hybrid DFT (HSE06) predicts that Cu2 K1 Na1 O4 (P2$_{1}$/m, no. 11) has a calculated E$_{gap}$ of 2.70 eV. DFT (r2SCAN) predicts that Ti5Nb4P (Cmcm) has a net spin moment of 0.00 Bohr magnetons per atom. DFT (r2SCAN) predicts that B4 Gd1 Tc1 (Cmmm, no. 65) has a net spin moment of 0.00 Bohr magnetons per atom. DFT (r2SCAN) gives Ge1 Li2 Mg1 (Fm$\bar{3}$m, no. 225) a modulus of elasticity in shear of 28 GPa and a Young's modulus E of 68 GPa. DFT (r2SCAN) predicts that O4 Pt1 Ru1 (Cmmm, no. 65) has an average volume per atom of 10.7 A^3/atom. DFT (r2SCAN) gives WZ InP a r2SCAN electronic dielectric constant of 9.36. In experiments on InP (F-43m), the electronic permittivity is 9.61 (300 K). DFT (r2SCAN) gives SrMgSb2 (Imm2) an average volume per atom of 30.4 A^3/atom. DFT (r2SCAN) gives Co1 Li1 N1 Na1 (Amm2, no. 38) a net spin moment of 0.00 Bohr magnetons per atom. DFT (r2SCAN) predicts that Br1 Cs1 F6 (R$\bar{3}$, no. 148) has a net spin moment of 0.00 Bohr magnetons per atom. DFT (r2SCAN) gives C3 Ca2 (I4/mmm, no. 139) an energy above the convex hull of competing phases of 80 meV/atom. DFT (r2SCAN) gives monoclinic Y$_{2}$WO$_{6}$ a formation enthalpy of -3.32 eV/atom. In the lab, it shows a formation enthalpy of -2929 kJ/mol, or -3.373 eV/atom. DFT (r2SCAN) predicts that Au1 Cl1 Cs1 I2 (I4/mmm, no. 139) has a r2SCAN electronic dielectric constant of 9.30. r²SCAN+U fit to orders, Monte Carlo gives Co1 Li1 O2 (Pna2$_{1}$, no. 33) (transition: Néel) a Néel temperature T$_{N}$ from a fit to the energies of magnetic orderings of 323 K. r²SCAN+rVV10 gives Mn1 Ta1 Te4 (P$\bar{3}$m1, no. 164) an average volume per atom of 27.3 A^3/atom. DFT (r2SCAN) gives CaCu2F9 (P321) a maximum local magnetic moment of 0.86 Bohr magnetons and a volume magnetization μ$_{0M}$ of 0.00 T. r²SCAN+rVV10 gives Ag1 B2 Cs1 Se4 (Ima2, no. 46) a net spin moment of 0.00 Bohr magnetons per atom.